Calculated properties

At the r2SCAN level, an O atom (bonded to 1 Ga and 2 Zn; 2.81 Å from the defect) at an O vacancy holding one H (charge -1; as H on metal; the missing O was bonded to 2 Ga and 2 Zn; nearest metals Zn at 2.0 Å, Ga at 2.0 Å, Zn at 2.0 Å, Ga at 2.4 Å and Zn at 3.3 Å) in InGaZnO$_{4}$ (amorphous) (remark: such values missed their lab check; a learned potential made the glass; metals trap two of the electrons, and in HSE06 such forms are almost never as stable as charge +1) shows a ¹⁷O NMR quadrupolar coupling parameter C_Q of 4.99 MHz and an EFG asymmetry parameter η of 0.56.